Simulation summary

At the r2SCAN+rVV10 level, an unsupported (001) nanosheet comprising 6 cationic layers of m-ZrO<sub>2</sub> (P21/c) (after replacement of 1 O with 1 NH per 27 Å² on each of the two surfaces) (remark: not checked against measurements; sensitive to the arrangement of H) shows a magnitude of the vacuum-level step across the film of 0.00 eV and a change in ionization potential relative to the bare film (from the bulk VBM, averaged over both surfaces) of -0.97 eV.

According to r2SCAN+rVV10, an unsupported (011) nanosheet comprising 8 cationic layers of m-Hf<sub>0.5</sub>Zr<sub>0.5</sub>O<sub>2</sub> (P21/c) (layer-by-layer Hf/Zr alternation, 3 O-to-NH substitution(s) per surface in a 38 Å² cell) (remark: not checked against measurements; sensitive to the arrangement of H) has a magnitude of the vacuum-level step across the film of 0.03 eV and a change in ionization potential relative to the bare film (from the bulk VBM, averaged over both surfaces) of -0.68 eV.

According to r2SCAN on r2SCAN+rVV10 geometries, a free-standing (-101) film of 8 cation layers cut from monoclinic (P21/c) HfO2 (with 1 H2O taken up on each face per 35 Å² cell) (remark: not checked against measurements; sensitive to the arrangement of H) has a magnitude of the vacuum-level step across the film of 0.01 eV.